DFT results

1. Ga₃P₂As (space group No. 9): MACE-MPA-0 (machine-learned potential) energy per atom referenced to the Imm2 atomic arrangement -0.776 meV per atom
2. TiWTaC₃ (space group No. 15): r2SCAN (remark: doubtful: it includes the strain energy of another functional's geometry) energy per atom referenced to the Imm2 atomic arrangement -0.833 meV per atom
3. TiNbVN3 (space group C2/c): revTPSS (remark: doubtful: it includes the strain energy of another functional's geometry) energy per atom referenced to the Imm2 atomic arrangement 8.963 meV per atom
4. SnGeSi₄ (space group No. 20): PBE0 (remark: doubtful: it includes the strain energy of another functional's geometry) energy per atom referenced to the Imm2 atomic arrangement -8.210 meV per atom
5. Al2GaP3 (space group Cc): rSCAN (remark: doubtful: it includes the strain energy of another functional's geometry) energy per atom referenced to the Imm2 atomic arrangement -0.011 meV per atom
6. PbCd₂S₃ (space group No. 1): RPBE (remark: doubtful: the cells may differ in a second way, such as a distortion that only some of them made, so their differences needn't come from the stated change) energy per atom referenced to the Imm2 atomic arrangement 33.85 meV per atom
7. Ga3PAs2 (space group Cm): GFN1-xTB (tight binding) energy per atom referenced to the Imm2 atomic arrangement 0.867 meV per atom
8. Ga2AlSb3 (space group Cm): PBE0 (remark: doubtful: it includes the strain energy of another functional's geometry) energy per atom referenced to the Imm2 atomic arrangement -0.024 meV per atom
9. TaNbN₂ (space group No. 8): MACE-MPA-0 (machine-learned potential) energy per atom referenced to the Imm2 atomic arrangement -1.500 meV per atom